DFT results

Al2O3(1-102) (α phase, clean surface), ordered monolayer of the phosphonic acid C4H11O3P (R-PO(OH)2 → RPO3H* + H*, R = butyl, H* on a surface anion), Γ = 4.11 molecules nm⁻², 1/cell by r2SCAN+rVV10 on rev-vdW-DF2 geometries (remark: this kind of calculation missed its lab check; such changes were mostly too negative) => change in work function after coating, taken as the vacuum-level step with band bending neglected -1.14 eV
bare Al(111), ordered monolayer of the carboxylic acid C5H10O2 (R-COOH → RCOO* + ½ H2, R = butyl), 3.63 molecules per nm², 1 per cell by r2SCAN+rVV10 on rev-vdW-DF2 geometries (remark: this kind of calculation missed its lab check; such changes were mostly too negative; a thicker slab binds a little more weakly) => work function shift relative to the uncoated surface -1.37 eV
bare AlN(10-10), ordered monolayer of the carboxylic acid C7H5F9O2 (R-COOH → RCOO* + H*, R = 1H,1H,2H,2H-perfluorohexyl, H* on a surface anion), 2.16 molecules per nm², 1 per cell by BEEF-vdW on rev-vdW-DF2 geometries (remark: this kind of calculation missed its lab check; such changes were mostly too negative) => change in work function after coating, taken as the vacuum-level step with band bending neglected -0.16 eV
clean RuAl(110) surface, ordered monolayer of the carboxylic acid C3H6O2 (R-COOH → RCOO* + ½ H2, R = ethyl), Γ = 3.19 molecules nm⁻², 2/cell by BEEF-vdW on rev-vdW-DF2 geometries (remark: this kind of calculation missed its lab check; r2SCAN+rVV10's magnetism here may be an artefact; such changes were mostly too negative) => work function shift relative to the uncoated surface -0.91 eV